DFT results

Formula & Case & Method & Remark & Isotropic ¹⁷⁷Hf hyperfine coupling a [MHz] & Axial ¹⁷⁷Hf hyperfine coupling b (A∥ = a + 2b) [MHz] \\
\hline
m-HfO₂ & Fᵢ–F_O complex, charge +1, spin 1/2, on the O site with 3 Hf at a mean 2.08 Å, about C1 symmetry, nucleus: Hf with 7 O at 2.06 to 2.20 Å, 2.16 Å from the atom with the most spin & HSE06 hybrid DFT & a lower, rearranged state exists; the isotropic part lacks core polarization & -19.2 & -0.78 \\